trigonal AuCuPdSn (No. 156) | DFT (r2SCAN) | density of states within about 0.2 eV of the Fermi level: 0.415 states/eV per atom | mean Fermi velocity: 7.878 10⁵ m/s
hexagonal NbWSe4 (No. 187), under uniaxial strain of -1.5% in the [1-100] direction | r²SCAN+rVV10 | density of states within about 0.2 eV of the Fermi level: 0.437 states/eV per atom | energy relative to the unstrained cell: 2.424 meV/atom | uniaxial stress, positive in tension: -2.404 GPa
trigonal Sn2ZrSe3Te3 (No. 156) | PBE+D3(BJ) | density of states within about 0.2 eV of the Fermi level: 0.324 states/eV per atom
Sn2SSe3 (P3m1), on the lattice of W2SSe3 | PBE+D3(BJ) | density of states within about 0.2 eV of the Fermi level: 0.515 states/eV per atom